DFT results

[hybrid DFT (HSE06)] YAl3N4 (space group Cm, #8), yttrium-site strontium, an ordered alloy, with the pure elements as reservoirs (remark: a hybrid suits this metal reservoir poorly; not checked against measurements): energy of defect formation with the Fermi level at the gap centre = 3.97 eV, defect charge state q (EF at midgap) = -1 e, defect formation energy at the valence band maximum (q = +3) = 3.19 eV, defect formation energy at the valence band maximum (q = +1) = 4.20 eV, defect formation energy at the valence band maximum (q = 0) = 4.78 eV, defect formation energy at the valence band maximum (q = -1) = 5.84 eV